La3RuSbSiO2Cl [P4/nmm] by r2SCAN+rVV10 => density 6.48 g/cm³, energy above competing phases 16 meV/atom, cohesive energy 6.22 eV/atom, states at Fermi level 0.23 per eV per atom
CaAg6O8 [Fm-3m] by DFT (r2SCAN) => density 5.56 g/cm³, energy above competing phases 32 meV/atom, cohesive energy 3.37 eV/atom, states at Fermi level 0.50 per eV per atom
BaRu2Al9 [P6/mmm] by DFT (r2SCAN) => density 4.17 g/cm³, energy above competing phases 36 meV/atom, cohesive energy 4.39 eV/atom, states at Fermi level 0.39 per eV per atom
Ni3Cr4O9 [C2/c] by DFT (r2SCAN) => density 5.70 g/cm³, energy above competing phases 71 meV/atom, cohesive energy 5.23 eV/atom
Li2HoYTe4 [P2/m] by r2SCAN+rVV10 => density 5.72 g/cm³, energy above competing phases 37 meV/atom
Sc3RuC4 [Immm] by DFT (PBEsol) => density 5.25 g/cm³, energy above competing phases -125 meV/atom, states at Fermi level 0.36 per eV per atom
Cu9O8(O2) [P21/c] by r2SCAN+U+rVV10 => density 6.26 g/cm³, energy above competing phases 41 meV/atom
Zn3In3N4 [R3m] by DFT (r2SCAN) => density 6.10 g/cm³, cohesive energy 3.08 eV/atom, states at Fermi level 0.01 per eV per atom
B3AsP2 [Cc] by r2SCAN+rVV10 => density 3.83 g/cm³, energy above competing phases 9 meV/atom, cohesive energy 5.21 eV/atom
alpha′-P4Se3 by r2SCAN+rVV10 => density 3.22 g/cm³, energy above competing phases 21 meV/atom, cohesive energy 3.23 eV/atom
Mn3Al3Ge [P4/nmm] by DFT (r2SCAN) => density 5.19 g/cm³, energy above competing phases 12 meV/atom, cohesive energy 3.74 eV/atom, states at Fermi level 0.33 per eV per atom
CrRe2N2 [P63/mmc], non-spin-polarized by DFT (r2SCAN) => density 14.88 g/cm³, cohesive energy 5.83 eV/atom, states at Fermi level 0.671 per eV per atom
PbGeO4 [Pbcn] by DFT (r2SCAN) => density 8.27 g/cm³, energy above competing phases -12 meV/atom, cohesive energy 4.42 eV/atom
Sc3GeN3 [P4/mmm] by DFT (r2SCAN) => density 4.59 g/cm³, energy above competing phases 256 meV/atom, cohesive energy 5.94 eV/atom, states at Fermi level 0.10 per eV per atom
NaCa2ReO6 [P21/c] by DFT (r2SCAN) => density 5.15 g/cm³, cohesive energy 5.51 eV/atom
TaMoC [P31m] by DFT (r2SCAN) => density 12.24 g/cm³, energy above competing phases 46 meV/atom, cohesive energy 7.49 eV/atom, states at Fermi level 0.39 per eV per atom
Hf4Cd4InB6 [P3m1] by DFT (r2SCAN) => density 10.23 g/cm³, energy above competing phases 41 meV/atom, cohesive energy 5.27 eV/atom, states at Fermi level 0.24 per eV per atom
RbNaSr3Ir8Si8 [I4mm] by r2SCAN+rVV10 => density 8.81 g/cm³, cohesive energy 5.90 eV/atom, states at Fermi level 0.296 per eV per atom
Au2TeCl6 [C2/m] by r2SCAN+rVV10 => density 4.55 g/cm³, energy above competing phases 127 meV/atom, cohesive energy 2.46 eV/atom
Li2Cr2O7 [C2/c] by DFT (r2SCAN) => density 2.69 g/cm³, energy above competing phases -7 meV/atom, cohesive energy 4.71 eV/atom
Zn3BeS4 [I-42m] by r2SCAN+rVV10 => density 3.85 g/cm³, cohesive energy 3.68 eV/atom
AgRh2Se4 [C2/m] by r2SCAN+rVV10 => density 7.76 g/cm³, energy above competing phases 16 meV/atom, cohesive energy 4.09 eV/atom
KPtGa6 [P4/mmm] by DFT (r2SCAN) => density 6.85 g/cm³, energy above competing phases 12 meV/atom, cohesive energy 3.31 eV/atom, states at Fermi level 0.28 per eV per atom
ordered In0.5Ga0.5S [I4/mcm] by DFT (r2SCAN) => density 4.49 g/cm³, cohesive energy 3.49 eV/atom, states at Fermi level 0.028 per eV per atom
Ba3ZnO [Cmcm] by DFT (r2SCAN) => density 5.02 g/cm³, energy above competing phases 112 meV/atom, cohesive energy 3.17 eV/atom, states at Fermi level 0.45 per eV per atom
Ag2HgGeS4 [I-42m] by DFT (r2SCAN) => density 5.53 g/cm³, energy above competing phases 11 meV/atom, cohesive energy 3.01 eV/atom; vs measured: Ag2HgGeS4 (orthorhombic): density = 5.629 g/cm³ (X-ray density)
Ca2Zr10Sb2N5 [I-4m2] by DFT (r2SCAN) => density 6.04 g/cm³, cohesive energy 6.08 eV/atom, states at Fermi level 0.47 per eV per atom
IrZn [P-6m2] by DFT (PBEsol) => density 15.64 g/cm³, energy above competing phases 15 meV/atom, states at Fermi level 0.51 per eV per atom
Hf21Te8Se6 [Imm2] by r2SCAN+rVV10 => density 10.82 g/cm³, energy above competing phases 25 meV/atom, cohesive energy 5.91 eV/atom, states at Fermi level 0.35 per eV per atom
La2Nb3C5 [Pmmn] by DFT (r2SCAN) => density 6.70 g/cm³, energy above competing phases 66 meV/atom, cohesive energy 6.97 eV/atom, states at Fermi level 0.27 per eV per atom
La4AlN3 [I4mm] by DFT (r2SCAN) => density 6.25 g/cm³, energy above competing phases 31 meV/atom, cohesive energy 5.45 eV/atom, states at Fermi level 0.37 per eV per atom
AgGaTe2 [I-42d] by r2SCAN+rVV10 => density 5.96 g/cm³, cohesive energy 3.10 eV/atom; vs measured: density = 6.08 g/cm³ (chalcopyrite, 298 K), cohesive energy = 2.81 eV per atom (heat of atomization)